First-principles data

We ran PET-OMat-S (machine-learned potential) on Ag2SbTe2Se (space group Cmc21) (remark: without LO-TO splitting) and found that its highest optical phonon frequency at Γ is 186 cm-1.
We ran PBEsol+D3(BJ) on a (110)-oriented HLiTe surface (space group Pmc2_1) (t_film = 7.4 Å) and found that its electron affinity χ is 2.48 eV.
When the (010) surface of TaNiGe (space group Pnma) (3.7 Å film) is calculated with PBEsol, the work function is 4.58 eV.
We ran r²SCAN on a (100)-oriented Mo4Zr surface (space group I4/m) (t_film = 14.3 Å) and found that its work function is 4.27 eV.
We ran HSEsol on a neutral barium vacancy (V_Ba) in BaInPt4 (space group F-43m) (simulation box of 24 atoms) and found that its D(E) averaged from about 0.4 eV below to about 0.4 eV above E_F is 0.446 states/eV per atom.
We ran LDA on fluorine substituting for nitrogen (F_N) in CuBC4N4 (copper(I) tetracyanoborate) (space group P-43m) (substitution level 1/16) (remark: doubtful: it includes the strain energy of another functional's geometry) and found that its energy of substitution is 1.76 eV.
When Te8TiWZr2 (space group C2/m) is calculated with HSE06 (remark: doubtful: it includes the strain energy of another functional's geometry), the formation energy per atom is -0.66 eV atom⁻¹.
When Fe2Ge3 (space group P-4c2) is calculated with r2SCAN+rVV10, the calculated largest energy gap near the Fermi level is 0.287 eV and the calculated HOMO-LUMO gap is 0.287 eV.